HSE06 run on Pb5Se3Te2 in Immm, (010) surface, 6.3 Å film finished: surface energy γ = 0.1 J m⁻²